DFT results

At the rev-vdW-DF2 level, orthorhombic LiB<sub>13</sub>C<sub>2</sub> [No. 74] shows a formation enthalpy of -0.2 eV atom⁻¹.
At the r2SCAN level, rhombohedral ZrNb<sub>2</sub>AlC<sub>2</sub> [No. 166] shows a formation enthalpy of -0.7 eV atom⁻¹.
At the r2SCAN level, orthorhombic PdInSn [No. 69] shows a formation enthalpy of -0.4 eV atom⁻¹.
At the r2SCAN level, orthorhombic Zn<sub>3</sub>Mn<sub>2</sub>O<sub>5</sub> [No. 36] shows a formation enthalpy of -1.7 eV atom⁻¹.
At the r2SCAN+rVV10 level, rhombohedral Hg<sub>4</sub>InGa<sub>7</sub>O<sub>16</sub> [No. 166] shows a formation enthalpy of -1.6 eV atom⁻¹.
According to PBEsol, tetragonal LaRuSiO [No. 129] has a formation enthalpy of -1.8 eV atom⁻¹.
At the r2SCAN level, hexagonal TiV<sub>3</sub>Os<sub>3</sub>C<sub>2</sub> [No. 186] shows a formation enthalpy of -0.4 eV atom⁻¹.
At the r2SCAN level, hexagonal YNiAl [No. 189] shows a formation enthalpy of -0.6 eV atom⁻¹.
At the r2SCAN level, trigonal SrLa<sub>5</sub>Ga<sub>5</sub>HfO<sub>18</sub> [No. 143] shows a formation enthalpy of -3.1 eV atom⁻¹.
According to r2SCAN+rVV10, tetragonal HgCdS<sub>2</sub> [No. 122] has a formation enthalpy of -0.5 eV atom⁻¹.
According to r2SCAN, orthorhombic ScB<sub>3</sub> [No. 51] has a formation enthalpy of -0.6 eV atom⁻¹.
According to r2SCAN, hexagonal Ti<sub>2</sub>FeSb<sub>2</sub> [No. 187] has a formation enthalpy of -0.4 eV atom⁻¹.
According to r2SCAN, tetragonal NbP [No. 109] has a formation enthalpy of -1.1 eV atom⁻¹.
According to PBEsol, monoclinic GeMoO<sub>4</sub> [No. 12] has a formation enthalpy of -1.9 eV atom⁻¹.
At the PBEsol level, tetragonal Hf<sub>9</sub>CdSn<sub>2</sub> [No. 123] shows a formation enthalpy of -0.2 eV atom⁻¹.
According to r2SCAN, tetragonal Mn<sub>4</sub>Fe<sub>10</sub>AlB<sub>4</sub> [No. 111] has a formation enthalpy of -0.2 eV atom⁻¹.
At the r2SCAN+rVV10 level, ordered In0.25Ga0.25Al0.5N [Pmn21, #31] shows a formation enthalpy of -1.0 eV atom⁻¹.
At the r2SCAN level, orthorhombic BiScHf<sub>2</sub>O<sub>8</sub> [No. 44] shows a formation enthalpy of -2.9 eV atom⁻¹.
According to PBEsol, monoclinic Ba<sub>4</sub>PbTi<sub>3</sub>O<sub>12</sub> [No. 6] has a formation enthalpy of -2.9 eV atom⁻¹.
At the r2SCAN level, monoclinic Li<sub>3</sub>Zn<sub>2</sub>Be<sub>8</sub>B<sub>3</sub>O<sub>16</sub> [No. 7] shows a formation enthalpy of -2.6 eV atom⁻¹.
At the r2SCAN level, monoclinic Ga<sub>4</sub>Ti<sub>7</sub>O<sub>20</sub> [No. 12] shows a formation enthalpy of -2.9 eV atom⁻¹.
At the r2SCAN level, zeta-phase Ta<sub>4</sub>C<sub>3</sub> shows a formation enthalpy of -0.7 eV atom⁻¹.
At the r2SCAN level, orthorhombic ZnIn<sub>2</sub>SnN<sub>4</sub> [No. 31] shows a formation enthalpy of -0.1 eV atom⁻¹.
According to r2SCAN, Pt4InSn [Amm2] has a formation enthalpy of -0.4 eV atom⁻¹.